BaAlSiH (P3m1, No. 156) was studied in DD-r2SCANH with spin-orbit coupling, where its excess of the least direct gap over the band gap by DD-r2SCANH equals 0.43 eV.